Crystal, Space group, Theory, Remark, E_form [eV/atom]
Cs4CuHgAs2, C2/m, PET-OMAD-S (machine-learned potential), -, -0.29
LaYMnRh2, No. 59, GGA-PBEsol, -, -0.47
MnCo3, No. 166, SevenNet-0 (machine-learned potential), -, 0.00
TlHF2, No. 194, r²SCAN, -, -1.80
ScGaGe, No. 63, SOGGA, -, -0.63
CoNi7, No. 225, SevenNet-0 (machine-learned potential), -, 0.02
SrCoNi4, No. 187, GGA-PBEsol, -, 0.07
CsK2MnSe4, No. 121, HSE, -, -0.78
ordered Mg0.5Zn0.5PbTe2, No. 25, SCAN, doubtful: it includes the strain energy of another functional's geometry, -0.39
TaTi3SiC2, No. 63, HSE, -, -0.90
ordered In0.6Ga0.4As0.4Sb0.6, No. 160, SevenNet-l3i5 (machine-learned potential), -, -0.13
La3Ga4Sn2, No. 12, r²SCAN, -, -0.82
LaNi2C4, No. 141, rMS-RPBEl, doubtful: it includes the strain energy of another functional's geometry, 0.64
Ni2AlB2, No. 65, TM, doubtful: it includes the strain energy of another functional's geometry, -0.28
BeHg2SSe2, No. 36, PET-MAD-S 1.6 (machine-learned potential), -, -0.51
Ce2Ag2O2TeS, Imma, MACE-MPA-0 (machine-learned potential), -, -1.89
CdPbAs2, No. 38, HSE, doubtful: it includes the strain energy of another functional's geometry, 0.00
CuGe4, P3121, GGA-PBEsol, -, 0.15
RuCu4Al2, I4mm, r²SCAN, -, 0.08
Cd4MgIn3, No. 166, HSE, -, 0.05
Ba4PBiSe, I4mm, r²SCAN, -, -1.25
Nb3Ru6AlNi2, No. 71, HSE, -, -0.32
SrCaMgIn7, No. 115, BEEF-vdW, doubtful: it includes the strain energy of another functional's geometry, -0.19
Cs2AlH4F, P4/mmm, vdW-DF3-opt1, doubtful: it includes the strain energy of another functional's geometry, -0.93